Task: estimate the DFT (PBEsol) result for Mg2CdPr (No. 225) (remark: doubtful: it includes the strain energy of another functional's geometry).
Answer: excess enthalpy over a mechanical mixture of Fm-3m Mg3Pr and Fm-3m Cd3Pr 16.84 meV per atom